With DFT-r2SCAN, we obtain for the Sb(Te) defect (site 1 of 2) in trigonal Al2TeSe (space group P3m1) (1-in-8 replacement) (remark: doubtful) a total spin moment per cell of 0.328 Bohr magnetons and a maximum local spin moment of 0.026 Bohr magnetons.